At the RPBE level, the fcc Ag (bottom) / fcc Ir (top) interface on (111) planes (stack given from the bottom upwards, 12:13 matched surface cells, coherency strain up to 1.3%, azimuthal misorientation 16° between successive crystals' close-packed rows) (remark: the same calculation in r2SCAN missed its lab check; an idealized interface) shows a work of adhesion between the lower Ag and the upper Ir of 1.74 J m-2.